At the PBEsol level, V$_{3}$C [#63] shows an atomic volume of 10.6 Å^3/atom.